WC predicts that NiCu3Al8 (C222) (at 12 GPa) has an electronic density of states near the Fermi level (within about 0.4 eV) of 0.350 states/eV per atom.
AM05 predicts that Mn1 Rh1 (Pm-3m, no. 221) (spins up-up-down) has an electronic density of states near the Fermi level (within about 0.4 eV) of 0.997 states/eV per atom, a spin polarization near the Fermi level of 13.25 %, a maximum site-projected spin moment of 3.440 Bohr magnetons and a ΔE vs. the calculation with initially parallel spins of -1.224 meV per Mn atom. As measured, Mn1 Rh1 (tetragonal CuAu (L1_0) type, P4/mmm) has an ordered moment of 2.3 μB (for Mn, 77 K, neutron diffraction).
r²SCAN+D3(BJ) predicts that ZrCr2Se8 (P-3m1) has an electronic density of states near the Fermi level (within about 0.4 eV) of 0.549 states/eV per atom.
r2SCAN predicts that La2Rh2SiGeN2 (Imma) (at 2.5 GPa) has an electronic density of states near the Fermi level (within about 0.4 eV) of 0.336 states/eV per atom.